Q: What does ωB97M-V//ωB97X-D3(BJ) give for the unimolecular decomposition TaF4(OH)⁻ → F + TaF3(OH)⁻ in vacuum (remark: not checked against measurements)?
A: The dissociation energy at 0 K is 5.41 eV.

Q: What does ωB97M-V//ωB97X-D3(BJ) give for the unimolecular decomposition AlHF⁻ → F + AlH⁻ in vacuum (remark: not checked against measurements)?
A: The dissociation energy at 0 K is 6.43 eV.

Task: estimate the r²SCAN result for Te on S's site at the I2 stacking fault on (0001) in CdS (P63mc) (charge 0).
Answer: Bader charge of Te at the site nearest the fault plane -0.63 e, d_NN(Te), site closest to fault plane 2.772 Å, Bader charge of Te far from the fault -0.64 e, nearest-neighbor distance of Te far from the fault 2.773 Å and relaxation volume far from the fault 16.6 Å³

Task: estimate the r²SCAN result for vacancy-mediated migration of Ti in zirconium (P63/mmc, no. 194) (replacing zirconium, with a zirconium-site vacancy as its partner).
Answer: magnetic moment of Ti in the lowest-energy state 0.0 μ_B, relaxation volume Ω_rel of the lowest-energy state -16.3 Å³ and d_min(Ti-Zr) in the lowest-energy configuration 3.11 Å

Q: What does PBE0-D3(BJ)/SMD//B3LYP-D4 give for the solution-phase oxidation by ClO⁻ of the Si–Ge linkage in SiH2(GeH3)–GeH3 (a cluster mimicking SiGe, with water as solvent) (1 M etchant, +3 explicit H2O, multi-step oxidation) (remark: this method missed its lab check; ωB97M-V's barriers for Ge and SiGe are far above those from measured etch rates)?
A: The activation free energy at 25 °C (largest rise from the reactants or any earlier minimum) is 51.1 kJ/mol and the lg(k/s⁻¹) per bond from Eyring theory at 25 °C and c(etchant) = 1 mol/L is 3.8.

Q: What does harmonic transition-state theory on optB88-vdW//rev-vdW-DF2 give for the reaction Cu(dmap)2* → Cu(CH3N(CH3)CH2C(CH3)O)(dmap)* + H* on Al-terminated θ-CuAl2(001) precovered with 3.8 CH3 per nm² (1.83 nm² cell, dmap: 1-dimethylamino-2-propoxide) (remark: the same calculation in rev-vdW-DF2 missed its lab check on clean surfaces' barriers; the barrier may be too high, as the path starts above the reactants' lowest state; the surface itself rearranges; the layer rearranges into a higher form than its reference, and a lower one may exist; the search may have missed a lower arrangement of the layer; may be too fast, as any rise to the separated fragments isn't counted)?
A: The log10 of the reactive sticking probability at 300 °C, assuming no blocking by the layer is 0.0.

Q: What does LAK on r²SCAN geometries give for an O atom (bonded to 1 In, 1 Ga and 1 Zn at 1.78 to 2.14 Å) in low-density amorphous InGaZnO4 (4.75 g/cm³) (defect-free, melt-quenched sample 5) (remark: such values missed their lab check; a learned potential made the glass; the sign means little, as η is near 1)?
A: The ¹⁷O quadrupolar coupling constant C_Q is 3.44 MHz.

Task: estimate the HSE result for Cu on Zn's site next to F on O's site in wurtzite ZnO (P63mc) (charge +1, spin 1/2, about Cs symmetry, nucleus: Zn with 4 O at 1.96 to 2.00 Å, 3.1 Å from the atom with the most spin, mean of 2 alike) (remark: the isotropic part lacks core polarization).
Answer: smallest-magnitude principal value of the ⁶⁷Zn hyperfine tensor -1.47 MHz, zinc-67 hyperfine interaction along the principal axis of intermediate coupling strength -1.64 MHz and zinc-67 hyperfine interaction along the principal axis of strongest coupling -2.18 MHz

Task: estimate the rev-vdW-DF2 result for the formation of CH3CHCH2* and Ir* from Ir(CH2CHCH2)* and H* on the Si-terminated (011) surface of IrSi (lattice constants b < a < c) (remark: the saddle is only one stage's, and another may be higher; the barrier may be far too high, as the path may not begin at the reactant's lowest pose; DFT didn't follow the whole path).
Answer: r(Ir···C) of the scissile bond in the transition structure 2.90 Å, TS C···H distance (bond formation) 1.10 Å, imaginary frequency of the transition state (magnitude, rigid slab) 137 cm⁻¹, net Bader charge of the adsorbate at the transition state -1.09 e and zero-point energy contribution to the forward activation barrier 0.07 eV

Task: estimate the r²SCAN result for one Co interstitial in porous carbon-doped oxide (SiCOH) with a methyl-to-Si ratio of 2/3 (q = +1, mean over supercells) (remark: the glass is a bond-switching model; a saddle is unconfirmed).
Answer: Q_Bader(Co) at the saddle point of the migration path 0.80 e, net spin moment at the migration saddle point 2 μ_B, first-neighbor distance of Co at the saddle point for migration 1.76 Å and elastic strain energy of the glass network at the migration transition state 0.84 eV

Q: What does PBEsol on rescaled r²SCAN geometries give for interstitial O in Rh (Fm-3m) (under 1 bar of O2, if no compound forms) (remark: the same calculation in r2SCAN missed its lab check on heats of solution)?
A: The common logarithm of the equilibrium O-to-host atom ratio in solid solution at 100 °C is -22.9, the common logarithm of the equilibrium O-to-host atom ratio in solid solution at 400 °C is -14.8 and the common logarithm of the equilibrium O-to-host atom ratio in solid solution at 800 °C is -11.0.

Task: estimate the rev-vdW-DF2 with HSE06 band edges result for interstitial Na in zinc-blende GaSb (F-43m) (with the pure elements as reservoirs) (remark: an unsure finite-size correction; a lower state may be missing; not checked against measurements).
Answer: formation energy (E_F = E_g/2) 0.28 eV and lowest-formation-energy charge state at midgap 1 e